Computed values

CeCl8CuNa2 (P-1, No. 2)
functional: HSE06
computed least direct gap: 2.39 eV